First-principles data

low-density non-crystalline InGaZnO4 (mass density 5.24 g/cm³), O atom (bonded to 1 In and 2 Ga at 1.82 to 2.15 Å), no defects, quench #6 / r2SCAN (remark: such values missed their lab check; a learned potential made the glass) / ¹⁷O quadrupole coupling constant (C_Q) 5.52 MHz / ηQ 0.30